Crystal, Space group, System, Theory, Remark, Conduction-band effective mass [m_e]
tetragonal PbCd4S4Se, "I-4m2, no. 119", -1.5% biaxial strain in the (100) plane, LDA, -, 0.20
CdZnGeO4, Imma, on the lattice of CdZnSnO4, PBE, -, 0.15
cubic Na2MoO4, "Fd-3m, no. 227", -0.5% uniaxial strain along [001], r2SCAN, doubtful, 4.87
InGaN2, P3m1, -, PBE, doubtful: the gap is so narrow that the bands may be inverted, 0.05